Simulation summary

Calculations on a defect pair of an Y-for-Zr substitution and a Ga-for-Zr substitution (Y_Zr–Ga_Zr) in m-ZrO2 with HSE06 (remark: the host may rearrange around Ga_Zr–Y_Zr(0)) yield a binding energy (positive if they attract) (between neutral defects) of 1.66 eV.
Calculations on a defect pair of a vacancy on the O sublattice and a Ga-for-Al substitution (V_O–Ga_Al) in θ-Al2O3 with HSE06 (remark: Ga_Al–v_O(+2) has rearranged away from the named sites) yield a binding energy (positive if they attract) (Fermi level at the valence band's top) of 0.03 eV.
Calculations on a defect pair of a Ta-for-Hf substitution and an Al-for-Hf substitution (Ta_Hf–Al_Hf) in o-HfO2 [#29] with r2SCAN (remark: some electrons of Al_Hf–Ta_Hf(-3) may be the host's own) yield a binding energy (positive if they attract) (Al_Hf(-1) + Ta_Hf(-2) → Al_Hf–Ta_Hf(-3)) of -0.05 eV.
With HSE06, we obtain for Ge on Ga's site next to S on O's site in β-Ga2O3 [C2/m] a binding energy (positive if they attract) (Ge_Ga(+1) + S_O(+2) → Ge_Ga–S_O(+3)) of -0.98 eV and a binding energy (positive if they attract) (Ge_Ga(+1) + S_O(0) → Ge_Ga–S_O(+1)) of -0.15 eV.
With HSE06, we obtain for a defect pair of an Y-for-Al substitution and a S-for-N substitution (Y_Al–S_N) in wurtzite AlN a binding energy (positive if they attract) (S_N(+1) + Y_Al(0) → S_N–Y_Al(+1)) of -0.31 eV and a binding energy (positive if they attract) (S_N(0) + Y_Al(0) → S_N–Y_Al(0)) of -0.08 eV.
With HSE06, we obtain for C on Si's site next to S on O's site in alpha-quartz SiO2 [P3221] (remark: C_Si–S_O can rearrange into a lower defect) a binding energy (positive if they attract) (Fermi level at mid-gap) of 0.91 eV and a binding energy (positive if they attract) (between neutral defects) of 0.91 eV.
Calculations on a defect pair of an interstitial F atom and an As-for-N substitution (F_i–As_N) in alpha-GaN with HSE06 (remark: As_N–F_i can rearrange into a lower defect; the host may rearrange around As_N–F_i(+3); F_i can rearrange into a lower defect) yield a binding energy (positive if they attract) (As_N(+1) + F_i(+1) + h⁺ → As_N–F_i(+3)) of 2.71 eV.
Calculations on a defect pair of an interstitial H atom and a vacancy on the Zr sublattice (H_i–V_Zr) in monoclinic ZrHfO4 [#7] (atomically ordered alloy) with PBE0 (remark: the host may rearrange around v_Zr–H_i(0); the host may rearrange around v_Zr(-1); v_Zr can rearrange into a lower defect) yield a binding energy (positive if they attract) (v_Zr(-1) + H_i(+1) → v_Zr–H_i(0)) of 1.54 eV.
Calculations on a defect pair of a P-for-Si substitution and a P-for-C substitution (P_Si–P_C) in 4H-SiC [#186] with HSE06 yield a binding energy (positive if they attract) (P_C(+1) + P_Si(+1) → P_C–P_Si(+2)) of -0.41 eV and a binding energy (positive if they attract) (P_C(+1) + P_Si(+1) + 2 e⁻ → P_C–P_Si(0)) of 0.94 eV.
Calculations on S on Si's site next to Sb on Si's site in diamond cubic Si [Fd-3m] with HSE06 yield a binding energy (positive if they attract) (S_Si(0) + Sb_Si(+1) → S_Si–Sb_Si(+1)) of 1.03 eV and a binding energy (positive if they attract) (S_Si(0) + Sb_Si(+1) + e⁻ → S_Si–Sb_Si(0)) of 1.12 eV.